FeMnB₈ in P2/m, monoclinic; PBEsol+DMFT; largest lasting moment of a d shell in the paramagnet: 0.426 μB; largest instantaneous moment of a d shell: 1.780 μB; mass enhancement of the quasiparticles: 1.609
HfAg₂Cs₂Se₄ in C222, orthorhombic; PBEsol; formation energy: -1.0 eV per atom
Ga₂S₂Te in R3̄m, rhombohedral; rev-vdW-DF2; density of states within about 0.2 eV of the Fermi level: 0.252 states/eV per atom; shear modulus (Hill average): 15.57 GPa; Young's modulus (Hill average): 41.49 GPa; elastic constant C11: 109.6 GPa; elastic constant C12: 46.84 GPa; elastic constant C13: 19.58 GPa
Mn₃B in I4̄2m, tetragonal; HSE06; calculated band gap: 0.0 eV
K2Li2SrP2 in R-3m, -2% biaxial strain in the (0001) plane; PBEsol; energy relative to the unstrained cell: 4.522 meV/atom; mean in-plane stress, positive in tension: -1.216 GPa
AuNi₄Ti in F4̄3m, cubic, pressurized to 5 GPa; optB88-vdW; volume: 12 Å³ per atom
AlVRh₂ in Fm3̄m, cubic; RPA@PBEsol (remark: doubtful: it includes the strain energy of another functional's geometry); formation energy: -0.7 eV per atom
PbBi₂SrO₆ in R3, rhombohedral; SevenNet-0 (machine-learned potential); elastic constant C44: 22.68 GPa; Poisson's ratio (Hill average): 0.391; longitudinal speed of sound in a polycrystal: 3.299 km/s; transverse speed of sound in a polycrystal: 1.397 km/s; elastic Debye temperature: 183.0 K